DFT results

We ran DFT-LDA on C3HfN3Zr5 (space group P3m1, #156) (on the lattice of HfNb5C3N3) and found that its density of states within about 0.4 eV of the Fermi level is 0.244 states/eV per atom. When HfPtSi (space group F-43m, #216) is calculated with DFT-LDA, the elastic constant C44 is 88.99 GPa, the Poisson's ratio (Hill average) is 0.325, the longitudinal speed of sound in a polycrystal is 4.768 km/s, the transverse speed of sound in a polycrystal is 2.429 km/s and the elastic Debye temperature is 309.2 K. When LuO3Y (space group P21/m, #11) is calculated with HSE, the computed smallest direct gap is 3.733 eV. When iron disilicide (FeSi2) (space group P42/mnm, #136) (on the lattice of FeGe2) is calculated with r²SCAN, the mean distance to the nearest neighbour is 2.306 Å and the mean distance from the Si site to its 3 nearest neighbours is 2.310 Å. We ran vdW-DF2 on GaAl3N3P (space group Amm2) (remark: without LO-TO splitting) and found that its highest zone-center phonon is 564 cm⁻¹. When Na2SbScTe4 (space group P2/m, #10) is calculated with MACE-MPA-0 (machine-learned potential), the volume is 30.9 Å³ per atom. When H6RuSr2 (space group Fm-3m, #225) is calculated with HSE, the computed smallest direct gap is 3.714 eV. We ran MS1 on GeIO6Sc (space group P312, #149) and found that its formation energy is -1.40 eV per atom.